{"formula": "orthorhombic WMn2B4", "sg": "#71", "xc": "r2SCAN", "5d-projected electron count per W site in the occupied bands": 4.9, "DOS-weighted average of E − EF over occupied W 5d states [eV]": -5.15, "3d-projected electron count per Mn site in the occupied bands": 5.8, "DOS-weighted average of E − EF over occupied Mn 3d states [eV]": -2.88, "2p-projected electron count per B site in the occupied bands": 2.6, "DOS-weighted average of E − EF over occupied B 2p states [eV]": -6.30}
{"formula": "stillwellite-type PrGeBO5", "sg": "#144", "xc": "r2SCAN", "5d-projected electron count per Pr site in the occupied bands": 1.1, "Pr 5d-band center vs. VBM (occupied states) [eV]": -2.70, "4s-projected electron count per Ge site in the occupied bands": 0.6, "Ge 4s-band center vs. VBM (occupied states) [eV]": -7.18, "4p-projected electron count per Ge site in the occupied bands": 1.0, "Ge 4p-band center vs. VBM (occupied states) [eV]": -4.04}
{"formula": "cubic Pd6Ga2B", "sg": "#225", "xc": "r2SCAN", "2p-projected electron count per B site in the occupied bands": 2.2, "DOS-weighted average of E − EF over occupied B 2p states [eV]": -5.98}
{"formula": "tetragonal Sr6ZnIn", "sg": "#139", "xc": "r2SCAN", "3d-projected electron count per Zn site in the occupied bands": 10, "DOS-weighted average of E − EF over occupied Zn 3d states [eV]": -7.22, "5s-projected electron count per In site in the occupied bands": 1.7, "DOS-weighted average of E − EF over occupied In 5s states [eV]": -5.16, "5p-projected electron count per In site in the occupied bands": 3.6, "DOS-weighted average of E − EF over occupied In 5p states [eV]": -1.03}
{"formula": "tetragonal Li6FeBr8", "sg": "#139", "xc": "r2SCAN+U", "3d-projected electron count per Fe site in the occupied bands": 6.2, "Fe 3d-band center vs. VBM (occupied states) [eV]": -3.40, "4p-projected electron count per Br site in the occupied bands": 5.7, "Br 4p-band center vs. VBM (occupied states) [eV]": -1.88}
{"formula": "C20H24N2O10", "sg": "P-1", "xc": "r2SCAN+rVV10", "2p-projected electron count per C site in the occupied bands": 2.6, "C 2p-band center vs. VBM (occupied states) [eV]": -5.18, "1s-projected electron count per H site in the occupied bands": 0.6, "H 1s-band center vs. VBM (occupied states) [eV]": -6.27, "2p-projected electron count per O site in the occupied bands": 4.8, "O 2p-band center vs. VBM (occupied states) [eV]": -3.58}
{"formula": "tetragonal Ti5Ga2Al", "sg": "#139", "xc": "r2SCAN", "3p-projected electron count per Al site in the occupied bands": 2.6, "DOS-weighted average of E − EF over occupied Al 3p states [eV]": -2.43}
{"formula": "La2MnAgAs2O2", "sg": "P-4m2", "xc": "r2SCAN", "5d-projected electron count per La site in the occupied bands": 1.4, "DOS-weighted average of E − EF over occupied La 5d states [eV]": -3.81, "4f-projected electron count per La site in the occupied bands": 0.2, "DOS-weighted average of E − EF over occupied La 4f states [eV]": -2.91, "3d-projected electron count per Mn site in the occupied bands": 5.5, "DOS-weighted average of E − EF over occupied Mn 3d states [eV]": -3.11}
{"formula": "YZrFe8B2", "sg": "P6/mmm", "xc": "r2SCAN", "2p-projected electron count per B site in the occupied bands": 2.8, "DOS-weighted average of E − EF over occupied B 2p states [eV]": -4.14}
{"formula": "tetragonal ordered Hg0.5Zn0.5Se2C2N2", "sg": "#82", "xc": "r2SCAN", "2p-projected electron count per N site in the occupied bands": 3.8, "N 2p-band center vs. VBM (occupied states) [eV]": -4.26, "4p-projected electron count per Se site in the occupied bands": 4.2, "Se 4p-band center vs. VBM (occupied states) [eV]": -1.89}
{"formula": "hexagonal Sc2HfGa6", "sg": "#191", "xc": "r2SCAN", "4p-projected electron count per Ga site in the occupied bands": 2.3, "DOS-weighted average of E − EF over occupied Ga 4p states [eV]": -3.98}
{"formula": "tetragonal Mg4PdIn", "sg": "#140", "xc": "r2SCAN", "4d-projected electron count per Pd site in the occupied bands": 9.6, "DOS-weighted average of E − EF over occupied Pd 4d states [eV]": -3.62, "5s-projected electron count per In site in the occupied bands": 1.5, "DOS-weighted average of E − EF over occupied In 5s states [eV]": -6.17, "5p-projected electron count per In site in the occupied bands": 3.6, "DOS-weighted average of E − EF over occupied In 5p states [eV]": -2.55}
{"formula": "hexagonal CsV3F9", "sg": "#191", "xc": "r2SCAN+U", "5p-projected electron count per Cs site in the occupied bands": 6.0, "DOS-weighted average of E − EF over occupied Cs 5p states [eV]": -9.04, "3d-projected electron count per V site in the occupied bands": 3.1, "DOS-weighted average of E − EF over occupied V 3d states [eV]": -2.72, "2p-projected electron count per F site in the occupied bands": 5.7, "DOS-weighted average of E − EF over occupied F 2p states [eV]": -6.32}
{"formula": "cubic ScZrPdPt", "sg": "#216", "xc": "r2SCAN", "5d-projected electron count per Pt site in the occupied bands": 8.9, "DOS-weighted average of E − EF over occupied Pt 5d states [eV]": -4.10}
{"formula": "triclinic AgCu2MgO2(SeO4)2", "sg": "#1", "xc": "r2SCAN+U", "4d-projected electron count per Ag site in the occupied bands": 9.9, "Ag 4d-band center vs. VBM (occupied states) [eV]": -1.17, "3d-projected electron count per Cu site in the occupied bands": 9.1, "Cu 3d-band center vs. VBM (occupied states) [eV]": -3.85, "4p-projected electron count per Se site in the occupied bands": 1.4, "Se 4p-band center vs. VBM (occupied states) [eV]": -6.71}
{"formula": "monoclinic C4H5AgN4O3", "sg": "#4", "xc": "r2SCAN+rVV10", "4d-projected electron count per Ag site in the occupied bands": 9.8, "Ag 4d-band center vs. VBM (occupied states) [eV]": -2.07, "2p-projected electron count per C site in the occupied bands": 2.4, "C 2p-band center vs. VBM (occupied states) [eV]": -5.73, "2p-projected electron count per O site in the occupied bands": 4.5, "O 2p-band center vs. VBM (occupied states) [eV]": -3.80}
{"formula": "monoclinic Tl2Ag2ZrSe4", "sg": "#12", "xc": "r2SCAN+rVV10", "6s-projected electron count per Tl site in the occupied bands": 1.9, "Tl 6s-band center vs. VBM (occupied states) [eV]": -4.95, "6p-projected electron count per Tl site in the occupied bands": 1.0, "4d-projected electron count per Ag site in the occupied bands": 9.8, "Ag 4d-band center vs. VBM (occupied states) [eV]": -4.23, "4d-projected electron count per Zr site in the occupied bands": 2.6}
{"formula": "monoclinic CdSn3I6Br2", "sg": "#12", "xc": "r2SCAN+rVV10", "4d-projected electron count per Cd site in the occupied bands": 10, "Cd 4d-band center vs. VBM (occupied states) [eV]": -8.62, "5s-projected electron count per Sn site in the occupied bands": 2.0, "Sn 5s-band center vs. VBM (occupied states) [eV]": -5.59, "5p-projected electron count per Sn site in the occupied bands": 1.6, "5p-projected electron count per I site in the occupied bands": 5.3}
{"formula": "monoclinic Tl2PaBr6", "sg": "#14", "xc": "r2SCAN+rVV10", "4p-projected electron count per Br site in the occupied bands": 5.2, "Br 4p-band center vs. VBM (occupied states) [eV]": -3.44}
{"formula": "rhombohedral InGa2NpI6", "sg": "#146", "xc": "r2SCAN+U", "5s-projected electron count per In site in the occupied bands": 2.0, "In 5s-band center vs. VBM (occupied states) [eV]": -3.11, "5p-projected electron count per In site in the occupied bands": 0.9, "4s-projected electron count per Ga site in the occupied bands": 2.0, "Ga 4s-band center vs. VBM (occupied states) [eV]": -3.79, "4p-projected electron count per Ga site in the occupied bands": 1.0}
{"formula": "tetragonal Mg3Pt12Al", "sg": "#123", "xc": "r2SCAN", "5d-projected electron count per Pt site in the occupied bands": 9.0, "DOS-weighted average of E − EF over occupied Pt 5d states [eV]": -3.39, "3p-projected electron count per Al site in the occupied bands": 2.1, "DOS-weighted average of E − EF over occupied Al 3p states [eV]": -5.03}
{"formula": "tetragonal Au3GaSn2", "sg": "#139", "xc": "r2SCAN", "5d-projected electron count per Au site in the occupied bands": 9.6, "DOS-weighted average of E − EF over occupied Au 5d states [eV]": -4.90, "4s-projected electron count per Ga site in the occupied bands": 1.6, "DOS-weighted average of E − EF over occupied Ga 4s states [eV]": -5.78, "4p-projected electron count per Ga site in the occupied bands": 1.9, "DOS-weighted average of E − EF over occupied Ga 4p states [eV]": -3.75}
{"formula": "tetragonal WRh4Zn3", "sg": "#123", "xc": "r2SCAN", "5d-projected electron count per W site in the occupied bands": 4.8, "DOS-weighted average of E − EF over occupied W 5d states [eV]": -4.17, "4d-projected electron count per Rh site in the occupied bands": 8.5, "DOS-weighted average of E − EF over occupied Rh 4d states [eV]": -3.17, "3d-projected electron count per Zn site in the occupied bands": 10, "DOS-weighted average of E − EF over occupied Zn 3d states [eV]": -7.52}
{"formula": "C10H12N8S2Zn", "sg": "C2/c", "xc": "r2SCAN+rVV10", "1s-projected electron count per H site in the occupied bands": 0.7, "H 1s-band center vs. VBM (occupied states) [eV]": -5.74, "3p-projected electron count per S site in the occupied bands": 4.3, "S 3p-band center vs. VBM (occupied states) [eV]": -1.41}
{"formula": "triclinic K2Mo2O3(O2)4·4H2O", "sg": "#2", "xc": "r2SCAN", "3p-projected electron count per K site in the occupied bands": 6.0, "K 3p-band center vs. VBM (occupied states) [eV]": -11.60, "4d-projected electron count per Mo site in the occupied bands": 3.3, "Mo 4d-band center vs. VBM (occupied states) [eV]": -4.66, "2p-projected electron count per O site in the occupied bands": 4.6, "O 2p-band center vs. VBM (occupied states) [eV]": -3.75}
{"formula": "tetragonal SrIr2As2", "sg": "#139", "xc": "r2SCAN", "5d-projected electron count per Ir site in the occupied bands": 7.9, "DOS-weighted average of E − EF over occupied Ir 5d states [eV]": -3.64, "4s-projected electron count per As site in the occupied bands": 1.7, "DOS-weighted average of E − EF over occupied As 4s states [eV]": -12.30, "4p-projected electron count per As site in the occupied bands": 3.7, "DOS-weighted average of E − EF over occupied As 4p states [eV]": -4.91}
{"formula": "tetragonal YScPtAg", "sg": "#99", "xc": "r2SCAN", "4d-projected electron count per Y site in the occupied bands": 2.1, "DOS-weighted average of E − EF over occupied Y 4d states [eV]": -2.44, "3d-projected electron count per Sc site in the occupied bands": 1.8, "DOS-weighted average of E − EF over occupied Sc 3d states [eV]": -2.38, "5d-projected electron count per Pt site in the occupied bands": 9.0, "DOS-weighted average of E − EF over occupied Pt 5d states [eV]": -3.63}
{"formula": "monoclinic molybdic anhydride", "sg": "#7", "xc": "r2SCAN+rVV10", "4d-projected electron count per Mo site in the occupied bands": 3.3, "Mo 4d-band center vs. VBM (occupied states) [eV]": -4.05, "2p-projected electron count per O site in the occupied bands": 4.7, "O 2p-band center vs. VBM (occupied states) [eV]": -2.34}
{"formula": "rhombohedral ordered Ba2NI0.5Br0.5", "sg": "#166", "xc": "r2SCAN+rVV10", "5p-projected electron count per Ba site in the occupied bands": 6.0, "Ba 5p-band center vs. VBM (occupied states) [eV]": -12.67, "2p-projected electron count per N site in the occupied bands": 4.8, "N 2p-band center vs. VBM (occupied states) [eV]": -0.51, "5p-projected electron count per I site in the occupied bands": 5.7, "I 5p-band center vs. VBM (occupied states) [eV]": -3.35}
{"formula": "orthorhombic Pd3AuSn2", "sg": "#26", "xc": "r2SCAN", "5p-projected electron count per Sn site in the occupied bands": 2.7, "DOS-weighted average of E − EF over occupied Sn 5p states [eV]": -4.08}
{"formula": "trigonal W2MoTe4S2", "sg": "#156", "xc": "r2SCAN+rVV10", "5p-projected electron count per Te site in the occupied bands": 4.1, "DOS-weighted average of E − EF over occupied Te 5p states [eV]": -3.26, "3p-projected electron count per S site in the occupied bands": 4.4, "DOS-weighted average of E − EF over occupied S 3p states [eV]": -4.51}
{"formula": "In6Bi", "sg": "R-3", "xc": "r2SCAN", "6p-projected electron count per Bi site in the occupied bands": 3.0, "DOS-weighted average of E − EF over occupied Bi 6p states [eV]": -2.76}